Task: estimate the MACE-MPA-0 (machine-learned potential) result for selenium-site iodine (I_Se) in Tl3VSe4 [I-43m, #217] (site fraction 1/16).
Answer: substitutional energy -0.1 eV

Q: What does PBEsol+D3(BJ) give for O substituting for N in willemite-II Si3N4 [I-43d] (1 in 16) (remark: doubtful: it includes the strain energy of another functional's geometry)?
A: The substitutional energy is 1.2 eV.

Task: estimate the PBEsol result for P substituting for C in ScAlCO [R-3m] (1 in 8) (remark: doubtful).
Answer: substitutional energy 0.0 eV

Task: estimate the MACE-MPA-0 (machine-learned potential) result for germanium-site arsenic (As_Ge) in Si6C5Ge [P1, #1] (site fraction 1/4).
Answer: substitutional energy -0.9 eV